Computed values

crystal & symmetry & theory & result \\
\hline
Sc5MgNi6 & Immm & r2SCAN meta-GGA & 3d orbital population per Sc atom (occupied states) 2.0; E_F-referenced center of mass of the occupied Sc 3d partial DOS -2.19 eV; 3d orbital population per Ni atom (occupied states) 8.9; E_F-referenced center of mass of the occupied Ni 3d partial DOS -2.02 eV \\
AgPd2Te3 & P-3m1 & r2SCAN meta-GGA & 5p orbital population per Te atom (occupied states) 4.2; E_F-referenced center of mass of the occupied Te 5p partial DOS -2.90 eV \\
orthorhombic HfTa₅ & Cmmm & r2SCAN meta-GGA & 5d orbital population per Hf atom (occupied states) 3.1; E_F-referenced center of mass of the occupied Hf 5d partial DOS -1.73 eV; 5d orbital population per Ta atom (occupied states) 4.0; E_F-referenced center of mass of the occupied Ta 5d partial DOS -1.64 eV \\
triclinic C₁₅H₁₅ClF₃NO₃S & P1̄ & r2SCAN+rVV10 & 2p orbital population per N atom (occupied states) 3.7; nitrogen 2p band centre (filled states only, valence band top at zero) -6.11 eV; 3p orbital population per S atom (occupied states) 3.7; sulfur 3p band centre (filled states only, valence band top at zero) -3.62 eV; 3p orbital population per Cl atom (occupied states) 5.1; chlorine 3p band centre (filled states only, valence band top at zero) -3.50 eV \\